First-principles data

- interstitial carbon near the 4H-SiC(0001)/Al2O3 interface, 1.0 Å into the amorphous Al2O3 from interface 1, the Si face, (0001), of 4H-SiC against Al2O3, bonded to 1 O + 1 Si at charge +2, bonded to 1 Al + 1 H + 1 O + 1 Si at charge -2: TASK (remark: one site in one model; includes a wider rearrangement of the stack; the same calculation in HSE06 missed its lab check) effective correlation energy U (charge +1) 1.01 eV
- interstitial O near the interface of amorphous ZrO2 on amorphous Al2O3, 5.1 Å into the amorphous Al2O3 from interface 2, bonded to 2 O at charge +2, bonded to 3 Al at charge -2: r2SCAN meta-GGA (remark: one site in one model; the defect moves or rebonds away from this site; not converged with the cell's size; the same calculation in HSE06 missed its lab check) effective correlation energy U (charge -1) -0.30 eV
- V_Ga near the interface of Si3N4 on the polar faces of Al0.25Ga0.75N, 0.7 Å deep in Al0.25Ga0.75N, measured from interface 1 (metal-polar (0001) face of Al0.25Ga0.75N against Si3N4), 4 N neighbours: HISS (remark: one site in one model; the same calculation in HSE06 missed its lab check) effective correlation energy U (charge -1) 0.64 eV, effective correlation energy U (charge -2) 0.53 eV
- N interstitial near the SiO2/Si3N4 interface, a-Si3N4, 3.1 Å from interface 1, bonding 1 N + 2 Si (charge +1) / 3 Si (charge -3): HISS (remark: one site in one model; the same calculation in HSE06 missed its lab check) effective correlation energy U (charge 0) 0.83 eV, effective correlation energy U (charge -1) 1.98 eV, effective correlation energy U (charge -2) -0.25 eV
- an O vacancy near the interface of Al2SiO5 on GaN(0001), 5.0 Å into the amorphous Al2SiO5 from interface 1, the Ga face, (0001), of GaN against Al2SiO5, at a site bonded to 2 Al + 1 Si: HSE06 hybrid DFT (remark: one site in one model; not converged with the cell's size; a lower structure may be missing; this method missed its lab check) effective correlation energy U (charge +1) -1.38 eV
- a Si vacancy near the interface of SiO2 on Si0.75Ge0.25(110) strained to Si, 0.8 Å into the Si0.75Ge0.25 from interface 1, at a site bonded to 1 O + 3 Si: HSE06 hybrid DFT (remark: one site in one model; includes a wider rearrangement of the stack; not converged with the cell's size; a charge may be bound only by the small cell; this method missed its lab check) effective correlation energy U (charge +1) 0.28 eV
- oxygen interstitial defect in a-In-Zn-O, In/Zn = 2/1, at a site where it rests at charge 0 as a peroxide ion, with O bonded to In at 2.26 Å, In at 2.31 Å, In at 2.34 Å, and O bonded to In at 2.22 Å, In at 2.33 Å, Zn at 2.47 Å: r2SCAN meta-GGA (remark: a learned potential made the glass; not checked against measurements, and a related check on crystals missed; a single hole may be bound too weakly; one site in one model; includes a lasting rearrangement of the glass) effective correlation energy U -0.17 eV
- Si on C's site near the interface of nitrided SiO2 on the polar faces of 4H-SiC, 0.4 Å into the 4H-SiC from interface 2, the C face, (000-1), of 4H-SiC against nitrided SiO2, at a site bonded to 1 O + 3 Si: r2SCAN meta-GGA (remark: one site in one model; a charge may be bound only by the small cell; the same calculation in HSE06 missed its lab check) effective correlation energy U (charge 0) 3.19 eV, effective correlation energy U (charge -1) 0.34 eV
- V_Ga near the interface of SiO2 on the polar faces of GaN, 0.6 Å into GaN from interface 1, Ga-face GaN (0001) / SiO2, mixed 3 N, 1 O coordination: TASK (remark: one site in one model; includes a wider rearrangement of the stack; the carrier is trapped on other atoms nearby; the same calculation in HSE06 missed its lab check) effective correlation energy U (charge +1) 2.67 eV
- an O vacancy near the interface of amorphous SiO2 on β-Ga2O3(-201), 1.7 Å into the β-Ga2O3 from interface 1, at a site bonded to 3 Ga: HISS (remark: one site in one model; a nearby site is lower; a lower state of another sort isn't counted; not converged with the cell's size; the same calculation in HSE06 missed its lab check) effective correlation energy U (charge +1) -0.05 eV
- vacant Ge site near the boundary between HfO2 and a Ge(001) substrate, 0.5 Å into the Ge from interface 1, the upper (001) face of Ge against HfO2, at a site bonded to 2 Ge + 2 O: HISS (remark: one site in one model; includes a wider rearrangement of the stack; not converged with the cell's size; the same calculation in HSE06 missed its lab check) effective correlation energy U (charge -1) 0.99 eV, effective correlation energy U (charge -2) -0.78 eV, effective correlation energy U (charge -3) 0.20 eV
- Hf on Si's site near the interface of monoclinic HfO2(001) on amorphous SiO2, d = 1.6 Å from interface 2 into a-SiO2, local coordination 4 × O: HSE06 hybrid DFT (remark: one site in one model; includes a wider rearrangement of the stack; its depth differs with its charge; this method missed its lab check) effective correlation energy U (charge 0) 5.98 eV
- vacant Ge site near the boundary between GeO2 and a Ge(001) substrate, 3.5 Å on the Ge side of interface 1, site bonded to 4 Ge atoms: HSE06 hybrid DFT (remark: one site in one model; a nearby site is lower; a lower state of another sort isn't counted; not converged with the cell's size; this method missed its lab check) effective correlation energy U (charge 0) 0.31 eV, effective correlation energy U (charge -1) 0.29 eV, effective correlation energy U (charge -2) 0.55 eV
- O vacancy near the amorphous La2O3/amorphous HfO2 interface, mixed Hf/La coordination (1 Hf, 3 La), 1.2 Å inside a-La2O3 from interface 1: TASK (remark: one site in one model; the same calculation in HSE06 missed its lab check) effective correlation energy U (charge 0) 0.50 eV, effective correlation energy U (charge -1) 0.28 eV
- extra O atom at an interstitial site near the amorphous Al2O3/amorphous InGa3Zn2O8 interface, 0.2 Å from interface 1 in a-InGa3Zn2O8, bonded to 1 O for q = +2 and to 2 Ga + 2 Zn for q = -2: r2SCAN meta-GGA (remark: one site in one model; includes a wider rearrangement of the stack; the defect moves or rebonds away from this site; the same calculation in HSE06 missed its lab check) effective correlation energy U (charge +1) 0.51 eV
- interstitial O near the interface of ZrO2/SiO2 on Si(001), 0.9 Å into the amorphous SiO2 from interface 1, the upper (001) face of Si against SiO2, bonded to 2 Si at charge +1, bonded to 2 Si at charge -2: TASK (remark: one site in one model; its rebonding leaves an atom further out short of a bond; the defect moves or rebonds away from this site; not converged with the cell's size; the same calculation in HSE06 missed its lab check) effective correlation energy U (charge 0) 0.79 eV
- Ga vacancy near the interface of a HfO2 layer on a GaAs(110) substrate, 7.1 Å from interface 2 on the GaAs side, lower GaAs (110) abutting HfO2, 4×As coordination: r2SCAN meta-GGA (remark: one site in one model; the same calculation in HSE06 missed its lab check) effective correlation energy U (charge -2) 0.34 eV
- an O vacancy near the interface of HfO2/SiO2 on Si(001), 4.6 Å into the amorphous HfO2 from interface 3, the second interface of SiO2 with HfO2, at a site bonded to 3 Hf: HSE06 hybrid DFT (remark: one site in one model; includes a wider rearrangement of the stack; not converged with the cell's size; a lower structure may be missing; this method missed its lab check) effective correlation energy U (charge +1) -0.91 eV
- Ga replacing Si near the interface of Si3N4 on the polar GaN surfaces, amorphous Si3N4 on GaN(0001) (Ga face), interface no. 1, 4.0 Å from the interface into the Si3N4, site with 4 N nearest neighbours: HISS (remark: one site in one model; its rebonding leaves an atom further out short of a bond; involves a charge at which the stack's own anions bond to each other; the same calculation in HSE06 missed its lab check) effective correlation energy U (charge 0) -0.61 eV
- a Ga vacancy near the interface of pseudomorphic In0.5Ga0.5As on InP(001), 5.2 Å into the In0.5Ga0.5As from interface 1, at a site bonded to 4 As: HISS (remark: one site in one model; the defect moves or rebonds away from this site; not converged with the cell's size; a broken-symmetry spin state; the same calculation in HSE06 missed its lab check) effective correlation energy U (charge 0) -0.60 eV
- single oxygen vacancy near the interface between (100)-oriented orthorhombic Hf0.5Zr0.5O2 and the amorphous Al2O3 beneath it, interface 2, depth 0.1 Å into a-Al2O3, CN(Al) = 2, CN(Hf) = 1, CN(Zr) = 1: r2SCAN meta-GGA (remark: one site in one model; a lower structure may be missing; the same calculation in HSE06 missed its lab check) effective correlation energy U (charge +1) -0.20 eV
- interstitial-type H defect near the interface of an orthorhombic HfO2(100) layer on non-crystalline Al2O3, o-HfO2, d = 6.3 Å from interface 2, coordinated by 1 O for q = +1 and by 2 Hf for q = -1: HISS (remark: one site in one model; the H stays a proton, with its electrons on the stack's own atoms; its depth differs with its charge; the same calculation in HSE06 missed its lab check) effective correlation energy U (charge 0) -3.61 eV
- Al vacancy near the interface of pseudomorphic Al0.25Ga0.75N on GaN(0001), 4.2 Å deep on the Al0.25Ga0.75N side of interface 1 with Ga-polar (0001) GaN, 4 N neighbours: r2SCAN meta-GGA (remark: one site in one model; the defect moves or rebonds away from this site; the same calculation in HSE06 missed its lab check) effective correlation energy U (charge +3) 0.77 eV
- extra O atom at an interstitial site near the amorphous SiO2/amorphous InGaZnO4 interface, defect 5.7 Å deep in amorphous InGaZnO4 from interface 1, attached to 1 In, 1 O and 1 Zn when its charge is +2, to 2 Ga, 1 In and 1 Zn when it is -2: HISS (remark: one site in one model; includes a wider rearrangement of the stack; the defect moves or rebonds away from this site; not converged with the cell's size; its depth differs with its charge; the same calculation in HSE06 missed its lab check) effective correlation energy U (charge -1) -1.26 eV
- extra O atom at an interstitial site near the amorphous HfO2/amorphous In3GaZn2O8 interface, defect bonded to 2 In and 2 Zn at q = +2 and to 3 In and 1 Zn at q = -2, located in amorphous In3GaZn2O8 4.3 Å from interface 2: TASK (remark: one site in one model; includes a wider rearrangement of the stack; not converged with the cell's size; the same calculation in HSE06 missed its lab check) effective correlation energy U (charge -1) -0.53 eV
- Ga vacancy (V_Ga) near the heterojunction of pseudomorphic Al0.5Ga0.5N with GaN(0001), 3.6 Å into GaN from interface 1, Ga-face GaN (0001) / Al0.5Ga0.5N, 4-fold N coordination: HISS (remark: one site in one model; the same calculation in HSE06 missed its lab check) effective correlation energy U (charge -1) 0.46 eV, effective correlation energy U (charge -2) 0.42 eV
- interstitial H near the interface of pseudomorphic Ge on Si(001), 4.1 Å into the Si from interface 1, bonded to 2 Si at charge +1, bonded to 1 Si at charge -1: HSE06 hybrid DFT (remark: one site in one model; its depth differs with its charge; this method missed its lab check) effective correlation energy U (charge 0) -0.32 eV
- In_Hf point defect close to the interface of amorphous HfO2 on amorphous InGaZn4O7, d = 6.0 Å from interface 2 into a-HfO2, local coordination 6 × O: r2SCAN meta-GGA (remark: one site in one model; involves a charge at which the stack's own anions bond to each other; the same calculation in HSE06 missed its lab check) effective correlation energy U (charge 0) -0.48 eV
- O2 as a molecular interstitial in an amorphous oxide with cation composition Ga:Zn = 5:1, averaged over sites bordering voids: HSE06 (relaxed in HSE06) (remark: a learned potential made the glass; not checked against measurements, and a related check on crystals missed) effective correlation energy U 0.23 eV
- near-interface H_i at the Al0.25Ga0.75N(0001)/Al2O3 interface, 4.8 Å into amorphous Al2O3 from interface 1, Ga face (0001) of Al0.25Ga0.75N against Al2O3, bonded to 1 O at charge +1 and to 1 Al at charge -1: TASK (remark: one site in one model; the H stays a proton, with its electrons on the stack's own atoms; the same calculation in HSE06 missed its lab check) effective correlation energy U (charge 0) -3.35 eV
- near-interface H interstitial in Si2N2O/Si(001), amorphous Si2N2O layer, 0.8 Å away from interface 1, bonded to 1 silicon atom(s) when the charge is +1 and 1 when it is -1: r2SCAN meta-GGA (remark: one site in one model; includes a wider rearrangement of the stack; the same calculation in HSE06 missed its lab check) effective correlation energy U (charge 0) 0.26 eV
- extra O atom at an interstitial site near the amorphous La2O3/amorphous SiO2 interface, layer: amorphous La2O3, distance from interface 1: 5.3 Å, bonded atoms: 3 La + 1 O (charge +2), 4 La (charge -2): r2SCAN meta-GGA (remark: one site in one model; the same calculation in HSE06 missed its lab check) effective correlation energy U (charge +1) -0.95 eV